Calculated properties

amorphous SiO2 film surface with an areal OH density of 4.1/nm², reaction O-[C3H9Si]* + TiBr4 → O-TiBr3* + [C3H9Si]Br at a full inhibitor layer of (dimethylamino)trimethylsilane (bound by SiMe3(NMe2) + H* → SiC3H9* + C2H7N; 2.8 per nm²), slab cell with a surface area of 1.45 nm² by r2SCAN+rVV10 (remark: one patch of a glass that a learned potential made; the slab has a lower form) => interatomic distance between the reacting silicon and bromine atoms at the transition state 2.85 angstrom, interatomic distance between the reacting titanium and oxygen atoms at the transition state 1.99 angstrom, interatomic distance between the reacting silicon and oxygen atoms at the transition state 2.43 angstrom, interatomic distance between the reacting titanium and bromine atoms at the transition state 2.51 angstrom